Ca1 Pb2 S4 Sr1 (space group #99) by r2SCAN meta-GGA => D$_{calc}$ 5.32 g/cm3, decomposition energy (negative if stable) 22 meV atom⁻¹, cohesion energy 4.21 eV atom⁻¹